{"formula": "bare Pt(111)", "case": "surface Pt atom (bonded to 9 Pt, and to F of the adsorbate; 0.1 Å above the adsorbate-free surface's top heavy atom; one of 2 alike) beside reacted F2 (split into 2 × F (on Pt)), coverage 0.94 per nm²", "xc": "r2SCAN ΔSCF on r2SCAN+rVV10 geometries", "remark": "its lab check passed, but had no case like this; other products may be lower", "Pt 4f7/2 binding energy (referenced to the Fermi level, calibrated to one measured line) [eV]": 71.53, "ΔBE(Pt 4f7/2) vs. the substrate peak [eV]": 0.47, "Pt 4f7/2 BE shift from the substrate line (initial-state part only) [eV]": 0.36, "final-state (screening) contribution to the Pt 4f7/2 binding energy shift from the substrate line [eV]": 0.11}